Q: What does r2SCAN give for the (100) surface of FeB-type TiSi (Pnma) (ending in Ti over Si)?
A: The specific surface energy is 2.5 J/m2.

Task: estimate the HSE06 result for O vacancy in Bi3B5O12 (Pnma) (site 4c at 0.34 0.25 0.15).
Answer: transition level ε(+2/0) measured from the VBM 2.51 eV, transition level ε(+2/0) measured down from the CBM 2.19 eV, transition level ε(0/-1) measured from the VBM 3.90 eV, transition level ε(0/-1) measured down from the CBM 0.79 eV, transition level ε(-1/-2) measured from the VBM 3.92 eV and transition level ε(-1/-2) measured down from the CBM 0.78 eV

Task: estimate the HSE06 result for substitutional niobium on the zirconium site complexed with substitutional fluorine on the oxygen site in monoclinic ZrO₂ (P2₁/c).
Answer: net spin moment at charge +2 0 μB, net spin moment at charge +1 1 μB and net spin moment at charge 0 2 μB

Task: estimate the r²SCAN with HSE06 band edges result for interstitial bismuth in YBi(PO₄)₂ (I4̄m2) (remark: further charges may be stable).
Answer: emission FWHM at room temperature for hole capture in charge state +1 0.63 eV

Task: estimate the r²SCAN+rVV10 result for LaCeO₂I₂ (P4mm).
Answer: out-of-plane distance between a layer's outermost nuclei 6.13 angstrom, basal spacing of the crystal 9.12 angstrom and shortest interatomic distance between layers 4.22 angstrom

Task: estimate the r2SCAN result for a random alloy of Gd0.75Y1.25Ti2O7 (Fd-3m).
Answer: ⟨d_NN(Gd–O)⟩ 2.43 angstrom and ⟨d_NN(Y–O)⟩ 2.41 angstrom

Task: estimate the r2SCAN result for the PuPt(110) surface (Cmcm) (terminated by Pt over Pu).
Answer: surface relaxation Δz of the outer Pt atoms (relative to the slab center, outward positive) -0.31 angstrom

Q: What does r2SCAN give for a neutral indium vacancy defect in ordered In₀.₈Ga₀.₂ (P4/nbm) (In-rich conditions)?
A: The unrelaxed defect formation energy is 0.58 eV.

Task: estimate the r2SCAN result for CuMnO₃F (Imma).
Answer: heat of formation -1.5 eV/atom

Task: estimate the r²SCAN+rVV10 with HSE06 band edges result for substitutional chromium on the germanium site in BaAg₂GeSe₄ (I222) (defect formation energy minimized over growth conditions).
Answer: defect formation energy of the 0 charge state for E_F at the valence band edge 0.85 eV, defect formation energy of the -1 charge state for E_F at the valence band edge 1.00 eV, defect formation energy of the -2 charge state for E_F at the valence band edge 1.85 eV and defect formation energy of the -3 charge state for E_F at the valence band edge 3.10 eV

Task: estimate the r²SCAN+rVV10 with HSE06 band edges result for substitutional dysprosium on the hafnium site in 1T-HfS₂ (defect formation energy minimized over growth conditions).
Answer: defect formation energy of the 0 charge state for E_F at the valence band edge 1.81 eV and defect formation energy of the -1 charge state for E_F at the valence band edge 1.84 eV

Task: estimate the r2SCAN result for the cubic Laves phase UMn₂(100) surface (terminated by a half-occupied layer of Mn over U).
Answer: workfunction 3.7 eV